DFT results

We ran GGA-PBE on a Cu2Pt(001) slab in I4/mmm (film thickness 19.6 Å) and found that its density of states within about 0.2 eV of the Fermi level is 0.396 states/eV per atom.

We ran revPBE on BeOs2Si in Fm-3m and found that its density of states within about 0.2 eV of the Fermi level is 0.512 states/eV per atom and its mean Fermi velocity is 7.875 10⁵ m/s.

When an Au2LaSi2(100) slab in I4/mmm (film thickness 4.4 Å) is calculated with GGA-PBE (remark: doubtful), the density of states within about 0.2 eV of the Fermi level is 0.392 states/eV per atom.

When a pyrite-type ruthenium(IV) oxide(110) slab (film thickness 3.4 Å) is calculated with GGA-PBEsol, the density of states within about 0.2 eV of the Fermi level is 0.829 states/eV per atom.

We ran GGA-PBE on a Cu3Ni(11-20) slab in R-3m (film thickness 3.7 Å) and found that its density of states within about 0.2 eV of the Fermi level is 0.605 states/eV per atom, its spin polarisation near the Fermi level is -38.45 % and its largest spin moment on one atom is 0.633 μB.

We ran GGA-PBEsol on an AsNi2Sb(11-20) slab in P-6m2 (film thickness 11.3 Å) and found that its density of states within about 0.2 eV of the Fermi level is 0.599 states/eV per atom.

When a MoNi4V(110) slab in C2/m (film thickness 7.4 Å) is calculated with GGA-PBE, the density of states within about 0.2 eV of the Fermi level is 1.087 states/eV per atom.

When a Ge2MoTi(010) slab in P-6m2 (film thickness 7.6 Å) is calculated with r²SCAN, the density of states within about 0.2 eV of the Fermi level is 0.751 states/eV per atom.